When BeCdGe2As4 (I-4) is calculated with r2SCANh, the formation energy is -0.17 eV per atom.

We ran DFT (r2SCAN) on Fe3Pt4Cu (P4/mmm) and found that its formation energy is -0.31 eV per atom.

We ran DFT (r2SCAN) on Ti2CN (P4/mmm) and found that its formation energy is -1.50 eV per atom.

When CaNi3Ga2 (P63/mmc) is calculated with DFT (r2SCAN), the formation energy is -0.38 eV per atom.

We ran DFT (r2SCAN) on Ga4SnO8 (C2/m) and found that its formation energy is -2.03 eV per atom.

We ran DFT (r2SCAN) on Li2GeO3 (lithium metagermanate) (Cmc21) and found that its formation energy is -2.13 eV per atom.

When AsPO4 (Pnma) is calculated with HSE06+D3, the formation energy is -1.82 eV per atom.

When V3Ga2C (P4132) is calculated with DFT (r2SCAN), the formation energy is -0.46 eV per atom.

We ran hybrid DFT (HSE06) on PtCrO4 (Cmmm) and found that its formation energy is -1.19 eV per atom.

When Ca2YBiO6 (R3) is calculated with DFT (r2SCAN), the formation energy is -2.66 eV per atom.

When LiNi2O4 (P4332) is calculated with r2SCAN+U, the formation energy is -1.23 eV per atom.

When Fe5B2 (Cmmm) is calculated with revTPSS, the formation energy is -0.24 eV per atom.